First-principles data

monoclinic Ba2BrIO (C2/m)
functional: r²SCAN+D4
hole mass (harmonic mean over directions): 5.852 m_e

cubic AsNaSr (F-43m)
functional: DFT-PBEsol
remark: doubtful
hole mass (harmonic mean over directions): 1.122 m_e

BeInAlTe2Se2 (C2)
functional: DFT-r2SCAN
hole mass (harmonic mean over directions): 0.391 m_e
shear modulus (Hill average): 23.83 GPa
Young's modulus (Hill average): 59.91 GPa
highest zone-centre vibration of the computed cell: 460.9 cm⁻¹
energy of mixing from BeInAlSe4 and BeInAlTe4 in the I-4 structure: 15.53 meV/atom
Poisson's ratio (Hill average): 0.257

KNa2TlBr2Cl2 (P2/m)
functional: TASK
remark: doubtful
hole mass (harmonic mean over directions): 1.878 m_e

trigonal AlGaO6Si2 (P31m)
functional: r²SCAN+D3(BJ)-ATM
hole mass (harmonic mean over directions): 0.733 m_e
highest zone-centre vibration of the computed cell: 845.4 cm⁻¹
energy of mixing from GaSiO3 and AlSiO3 in the P-31m structure: -20.79 meV/atom

monoclinic Ag2BaSSiTe3 (Cm)
functional: DFT (LDA)
hole mass (harmonic mean over directions): 0.325 m_e

monoclinic ordered In1.5Al0.5Se3 (Cm)
functional: r²SCAN+D3(BJ)
hole mass (harmonic mean over directions): 0.826 m_e

triclinic KScSeTe (P1)
functional: DFT-HSE06
hole mass (harmonic mean over directions): 0.364 m_e
shear modulus (Hill average): 22.79 GPa
Young's modulus (Hill average): 56.53 GPa
highest zone-centre vibration of the computed cell: 266.2 cm⁻¹
energy of mixing from KScSe2 and KScTe2 in the R-3m structure: 17.64 meV/atom
Poisson's ratio (Hill average): 0.240

trigonal Ca3Ga3Ge2O14Sb (P321)
functional: DFT-PBEsol
remark: doubtful
hole mass (harmonic mean over directions): 4.419 m_e

rhombohedral LuNaPo2 (R-3m)
functional: WC
hole mass (harmonic mean over directions): 0.171 m_e

orthorhombic ordered MgS0.2Se0.8 (Immm)
functional: DFT-r2SCAN
hole mass (harmonic mean over directions): 0.604 m_e

orthorhombic AlBr3Cs2F3Na (Fmm2)
functional: DFT-PBEsol
hole mass (harmonic mean over directions): 1.007 m_e
highest zone-centre vibration of the computed cell: 733.3 cm⁻¹

orthorhombic O4SiTi (Cmmm)
functional: LDA+U
hole mass (harmonic mean over directions): 1.713 m_e

CsNaO (P4/nmm)
functional: DFT-r2SCAN
remark: doubtful
hole mass (harmonic mean over directions): 3.168 m_e

orthorhombic LaN2OTa (Fmm2)
functional: DFT-r2SCAN
hole mass (harmonic mean over directions): 1.889 m_e

orthorhombic GeMg2O4 (Fddd)
functional: DFT-r2SCAN
hole mass (harmonic mean over directions): 1.479 m_e
energy relative to the Fd-3m structure: 136.7 meV/atom